Simulation summary

the reaction COOH* → CO* + OH* on Si-terminated HfSi(210) (axes b < c < a)
functional: harmonic transition-state theory on optB88-vdW//rev-vdW-DF2
remark: the same calculation in rev-vdW-DF2 missed its lab check on barriers
log10 of the forward rate coefficient in s⁻¹ at 200 °C: 11.7
log10 of the forward rate coefficient in s⁻¹ at 300 °C: 12.0
log10 of the forward rate coefficient in s⁻¹ at 400 °C: 12.2
log10(k_rev/s⁻¹) at 300 °C, per site at unit coverages: 0.0

Rh(100) surface reaction between an adsorbed hfac ligand and HCOOH* that produces H(hfac)* and HCOO*, Hhfac: hexafluoroacetylacetone (enol), hfac: hexafluoroacetylacetonate
functional: harmonic transition-state theory on rev-vdW-DF2
remark: this method missed its lab check on barriers; a lower minimum lies just before the saddle
log10 of the forward rate constant in s⁻¹ at 200 °C, per site at unit coverages: 13.0
log10 of the forward rate constant in s⁻¹ at 300 °C, per site at unit coverages: 13.1
log10 of the forward rate constant in s⁻¹ at 400 °C, per site at unit coverages: 13.1

dissociation of adsorbed Al(CH3)2Cl into adsorbed Al(CH3)Cl and CH3 on the Al/Ir-terminated IrAl(110) surface bearing 2.9 CH2CHCH2 per nm², 1.02 nm² cell
functional: harmonic transition-state theory on r2SCAN+rVV10//rev-vdW-DF2
remark: the same calculation in rev-vdW-DF2 missed its lab check on clean surfaces' barriers; no saddle, and the path may rise further; may be too fast, as any rise to the separated fragments isn't counted
log10 of the forward rate coefficient in s⁻¹ at 200 °C: 7.9
log10 of the forward rate coefficient in s⁻¹ at 300 °C: 8.7
log10 of the forward rate coefficient in s⁻¹ at 400 °C: 9.3
log10(reaction probability per collision from the gas) at 300 °C, site blocking by the layer ignored: 0.0

N(CH3)2 elimination step Al(N(CH3)2)(Cp)* ⟶ Al(Cp)* + N(CH3)2* on a Ni2Al3(10-11) slab with Al termination
functional: harmonic transition-state theory on rev-vdW-DF2
remark: this method missed its lab check on barriers
log10 of the forward rate coefficient in s⁻¹ at 200 °C: 6.2
log10 of the forward rate coefficient in s⁻¹ at 300 °C: 7.7
log10 of the forward rate coefficient in s⁻¹ at 400 °C: 8.8
log10(k_rev/s⁻¹) at 300 °C, per site at unit coverages: 6.5